DFT results

- reaction Hf(NH2)Cp2* + H* → Hf(NH2)(Cp)* + CpH* on Hf/N-terminated HfN(100): optB88-vdW//rev-vdW-DF2 (remark: this method puts whole depositions too far uphill) ΔE_rxn (species adsorbed separately) 0.13 eV
- TiO2 (anatase, (101) surface, no adsorbates), ordered monolayer of the thiol C7H8S (R-SH → RS* + H*, R = benzyl, H* on a surface anion), 3.45 molecules per square nanometre, with 2 in the computational cell: rev-vdW-DF2 (remark: this kind of calculation missed its lab check; protons moved, so the layer isn't quite the equation's product) film thickness from the topmost atom of the uncoated substrate to the topmost atom of the monolayer, ignoring hydrogen 5.7 angstrom
- CN/HfSi(210) adsorption system (Si-terminated surface, crystal axes chosen so that b < c < a): rev-vdW-DF2 minimum adsorbate–surface C–Hf distance 2.17 angstrom, minimum adsorbate–surface C–Si distance 2.20 angstrom, minimum adsorbate–surface N–Hf distance 2.18 angstrom, minimum adsorbate–surface N–Si distance 2.37 angstrom, C-N bond length of the adsorbed species 1.27 angstrom
- aluminum nitride (AlN), vacant aluminum site neighboring substitutional scandium on the aluminum site (Va(Al)–Sc(Al)), charge 0, spin 3/2, about Cs symmetry, nucleus: Al with 4 N at 1.87 to 1.89 Å, 1.87 Å from the atom with the most spin, mean of 2 alike, the higher in isotropic coupling's size of 2 such: HSE06 (remark: the isotropic part lacks core polarization) ²⁷Al Fermi contact coupling A_iso -9.07 MHz, ²⁷Al anisotropic hyperfine constant b (A∥ = a + 2b) 0.35 MHz
- reaction NiCp(NO)* → Ni(NO)* + (Cp)* on Ni-terminated δ-Ni2Si(100) (axes b < a < c) precovered with 4.8 I per nm², 1.05 nm² surface supercell: optB88-vdW//rev-vdW-DF2 (remark: the same calculation in rev-vdW-DF2 missed its lab check on clean surfaces' barriers; the saddle has no imaginary mode on a rigid slab) Ea from the adsorbed reactant 0.83 eV, transition-state energy relative to the gas-phase reactant -0.67 eV
- ordered Hf0.5Zr0.5O2 (Pc), substitutional platinum on the hafnium site (Pt(Hf)), polar orthorhombic phase, Hf and Zr in alternate (001) planes, charge +1, spin 1/2, about C1 symmetry, nucleus: Pt with 6 O at 1.92 to 2.06 Å, part of the defect, 1.92 Å from the atom with the most spin: PBEsol on HSE06 geometries (remark: transition-metal guests' couplings missed their lab check; the orbital term is left out, and may be large) axial component (A∥ − A_iso)/2 of the ¹⁹⁵Pt hyperfine tensor -157 MHz
- Si2N2O (Cmc21), B on Si's site next to P on Si's site, charge +1, spin 1/2, about C1 symmetry, nucleus: P with 1 O at 1.56 Å and 3 N at 1.63 to 1.66 Å, part of the defect, 4.17 Å from the atom with the most spin: r2SCAN on HSE06 geometries (remark: not fully relaxed; the isotropic part lacks core polarization) isotropic hfcc a(³¹P) 3.27 MHz, axial hyperfine parameter b of phosphorus-31 (with A∥ = a + 2b) 0.75 MHz
- substitutional nitrogen (N_O) near the interface in an amorphous HfO2-on-InGaZn4O7 stack, both layers amorphous, 1.7 Å into the amorphous HfO2 from interface 2, at a site bonded to 3 Hf, Fermi level at the VBM of amorphous InGaZn4O7, against N2 molecules and O2 molecules: r2SCAN (remark: one site in one model; includes a wider rearrangement of the stack; not checked against measurements) formation energy (q = -1) 6.24 eV